Calculated properties

| crystal | space group | case | method | remark | result |
|---|---|---|---|---|---|
| Rb2CrO4 | Pnma | (100) slab, outermost layer Rb, subsurface 2 O, O, Cr and O, from the bulk band edges | DFT-HSE06 | - | electron affinity (EA) 2.61 eV |
| DySBr | Pmmn | (001) slab, outermost layer Br, subsurface Dy, from the bulk band edges | DFT-HSE06 | 4f levels left out | electron affinity (EA) 3.77 eV |
| AgZnPO4 | P21/c | point defect C_O, site 4e at 0.35 0.67 0.12, in the growth that favours it most | r²SCAN with HSE06 band edges | - | defect formation energy of the -2 charge state for E_F at the valence band edge 12.71 eV |
| Cu2Sb-type MnAlGe | - | dilute limit of As doping | DFT-r2SCAN | it replaces Ge | heat of solution ΔH_sol at the solubility limit 0.82 eV; misfit volume ΔV 2.4 Å³ per solute atom |
| In6MoO12 | R-3 | point defect In_Mo | r²SCAN with HSE06 band edges | further charges may be stable | number of unpaired spins in charge state 0 1; number of unpaired spins in charge state -2 1; number of unpaired spins in charge state -3 0.00 |
| PtSnTe | Pca21 | point defect Br_Te | r²SCAN with HSE06 band edges | further charges may be stable | E(0/1+) - E_VBM 0.16 eV; E_CBM - E(0/1+) 0.01 eV |
| Hf2N2S | Immm | Mn on Hf's site | DFT-HSE06 | - | E(1-/0) - E_VBM 0.22 eV; E_CBM - E(1-/0) 2.99 eV; E(2-/1-) - E_VBM 1.73 eV; E_CBM - E(2-/1-) 1.48 eV |
| Mo2Si | I4/mcm | (110) slab, outermost layer half a layer of Mo, subsurface 2 Si | DFT-r2SCAN | - | workfunction 4.47 eV |
| K2Nb3O5Cl7 | C2/c | (100) slab, outermost layer K, subsurface 3 Cl, from the bulk band edges | DFT-HSE06 | - | electron affinity (EA) 4.23 eV |
| AuInS | P21/c | Ba on Au's site, in the growth that favours it most | r²SCAN with HSE06 band edges | further charges may be stable | defect formation energy of the +1 charge state for E_F at the valence band edge 2.85 eV; defect formation energy of the 0 charge state for E_F at the valence band edge 4.21 eV; defect formation energy of the -1 charge state for E_F at the valence band edge 5.65 eV |
| Tb2S3 | Pnma | point defect P_S, site 4c at 0.12 0.25 0.94 | r²SCAN with HSE06 band edges | - | ZPL (h⁺ capture at q = -1) 0.96 eV; Franck-Condon shift d_FC for capture of a hole by a center of charge -1 0.35 eV; average phonon energy for hole capture in charge state -1 26 meV; lower limit on the Huang–Rhys factor for hole capture by a center of charge -1 13.7; classical barrier ΔE_b for non-radiative hole capture in the -1 charge state 0.27 eV; luminescence band maximum for radiative capture of a hole by the defect with charge -1 0.61 eV |
| tetragonal spinel LiZnNbO4 | P4322 | (110) surface, ending in half a plane of Zn over Li2O2, from the bulk band edges | DFT-HSE06 | - | electron affinity (EA) 2.95 eV |
| Rh2VSn | I4/mmm | (001) slab, outermost layer VSn, subsurface 2 Rh | DFT-r2SCAN | - | workfunction 4.28 eV |
| BeSiSb2 | I-42d | (110) slab, outermost layer Sb, subsurface BeSi | r²SCAN+rVV10 | - | calculated band gap at the surface 0.08 eV |
| HfSnO4 | Cmmm | (010) slab, outermost layer O, subsurface HfSnO2 | DFT-r2SCAN | - | position of filled surface states above the valence band edge 0.84 eV; mean in-plane tensile surface stress 1.0 N/m |
| ordered BaTe0.5Se2.5 | Cm | (001) slab, outermost layer Se, subsurface Ba, from the bulk band edges | r²SCAN+rVV10 | - | ionisation energy 4.43 eV |